KLaO2 (P63/mmc) by DFT (PBEsol) -> elastic modulus C33 101.2 GPa, elastic modulus C44 17.18 GPa, Poisson's ratio (Voigt–Reuss–Hill average) 0.296, polycrystalline longitudinal sound velocity 4.906 km s⁻¹, transverse sound velocity v_t of the polycrystalline aggregate 2.639 km s⁻¹, Θ_D (elastic) 333.1 K